Simulation summary

| crystal | symmetry | method | GH [GPa] | Young's modulus (Voigt–Reuss–Hill average) [GPa] | elastic stiffness constant C11 [GPa] | elastic stiffness constant C12 [GPa] | elastic stiffness constant C13 [GPa] |
|---|---|---|---|---|---|---|---|
| KCdInCl6 | P312 | r2SCAN | 7.58 | 20.02 | 40.90 | 21.73 | 12.79 |